near-interface O vacancy with added NH, for a-La2O3 on a-SiO2, 1.8 angstroms inside the La2O3 (amorphous) from interface 1 by HISS (remark: one site in one model; a metastable level in HSE06; the passivant doesn't stay bonded at the defect; includes a wider rearrangement of the stack; an unsure charge correction; the same calculation in HSE06 missed its lab check) -> defect level (+6/+5) above EV of a-La2O3 2.38 eV, defect level (+5/+4) above EV of a-La2O3 2.19 eV, defect level (+4/+3) above EV of a-La2O3 2.84 eV, defect level (+3/+2) above EV of a-La2O3 2.93 eV, defect level (+2/+1) above EV of a-La2O3 3.64 eV
an O vacancy with added 2 H near the interface of amorphous La2O3 on amorphous HfO2, 0.5 Å into the amorphous HfO2 from interface 1 by HSE (remark: one site in one model; a metastable level; the glass itself may hold the carrier; includes a wider rearrangement of the stack; its depth differs with its charge; this method missed its lab check) -> defect level (+2/+1) above EV of a-La2O3 4.19 eV